1. Al(100) (Fm-3m)/PdSe(001) (P4_2/mbc) interface: r2SCAN+rVV10 with HSE06 band edges (remark: this method failed a lab check: a barrier's change between two metals on one substrate) Schottky barrier to the conduction band 0.185 eV, Schottky barrier to the valence band 0.723 eV
2. Fm-3m Al(111) on P3121 GaPO4(10-12), fit 2: r2SCAN+rVV10 with HSE06 band edges (remark: this method failed a lab check: a barrier's change between two metals on one substrate) Schottky barrier to the conduction band 2.37 eV, Schottky barrier to the valence band 4.34 eV
3. Al3Sc(111)/ThO2(111) interface: r2SCAN+rVV10 with HSE06 band edges Schottky barrier to the conduction band 1.68 eV
4. K(110) (Im-3m)/InP(110) (F-43m) interface: r2SCAN+rVV10 with HSE06 band edges (remark: this method failed a lab check: a barrier's change between two metals on one substrate) Schottky barrier to the conduction band -0.111 eV, Schottky barrier to the valence band 1.49 eV
5. Nb2AlC(0001) (P6_3/mmc)/AlGaN2(100) (Pmc2_1) [wurtzite (11-20)] interface: r2SCAN+rVV10 with HSE06 band edges (remark: this method failed a lab check: a barrier's change between two metals on one substrate) Schottky barrier to the conduction band 1.58 eV, Schottky barrier to the valence band 2.81 eV
6. RuO2(101) (P4_2/mnm)/Pr2O2Se(0001) (P-3m1) interface, coincidence cell 2: r2SCAN+rVV10 with HSE06 band edges (remark: this method failed a lab check: a barrier's change between two metals on one substrate; 4f levels left out) Schottky barrier to the conduction band 1.99 eV, Schottky barrier to the valence band 1.01 eV
7. IrGe(001) (Pnma)/HfO2(100) (Pca2_1) interface: r2SCAN+rVV10 with HSE06 band edges (remark: this method failed a lab check: a barrier's change between two metals on one substrate) Schottky barrier to the conduction band 1.85 eV, Schottky barrier to the valence band 4.19 eV
8. ML GaTe supported on Pt(100): r2SCAN+rVV10 with HSE06 band edges (remark: this method failed a lab check: a barrier's change between two contacts, against spectra) Schottky barrier to the conduction band 0.950 eV, Schottky barrier to the valence band 1.17 eV
9. TaN(11-20) (P-6m2)/Ba3P2O8(0001) (R-3m) interface: r2SCAN+rVV10 with HSE06 band edges (remark: this method failed a lab check: a barrier's change between two metals on one substrate) Schottky barrier to the conduction band 1.77 eV, Schottky barrier to the valence band 5.29 eV
10. MgPd(100) (Pm-3m)/Sr4As2O(001) (I4/mmm) interface: r2SCAN+rVV10 with HSE06 band edges (remark: this method failed a lab check: a barrier's change between two metals on one substrate) Schottky barrier to the conduction band 0.382 eV, Schottky barrier to the valence band 1.37 eV
11. AuZn(110) (Pm-3m)/ZnS(110) (F-43m) interface: r2SCAN+rVV10 with HSE06 band edges (remark: this method failed a lab check: a barrier's change between two metals on one substrate) Schottky barrier to the conduction band 1.75 eV, Schottky barrier to the valence band 1.66 eV
12. Au/AlGaAs2(110) interface: r2SCAN with HSE06 band edges (remark: this method failed a lab check: a barrier's change between two contacts on one III–V crystal; this method failed a lab check: a barrier's change between two nitrides or other such compounds on Si or Ge) Schottky barrier to the conduction band 1.13 eV, Schottky barrier to the valence band 0.605 eV